Calculated properties

HSE06 predicts that an O vacancy with added H and F near the interface of orthorhombic Hf0.5Zr0.5O2(100) on amorphous SiO2 (0.7 Å into the orthorhombic Hf0.5Zr0.5O2 from interface 1) (remark: one site in one model; a lower state of another sort isn't counted; not checked against measurements) has a passivation reaction energy (negative if exothermic) exchanging atoms with H2 molecules and F2 molecules (Fermi level at mid-gap of orthorhombic Hf0.5Zr0.5O2) of -5.05 eV and a passivation reaction energy (negative if exothermic) from HF (Fermi level at mid-gap of orthorhombic Hf0.5Zr0.5O2) of -2.14 eV.